Calculations on monoclinic ordered Lu$_2$Se$_{2.5}$S$_{0.5}$ (Pm) with r2SCAN yield a hole effective mass m$_h$* harmonically averaged over directions of 0.735 m0.

With PBEsol, we obtain for beta-Al2TiO5 (Cmcm) (-1.2% uniaxial strain along [010]) an ε(0) of 14.1.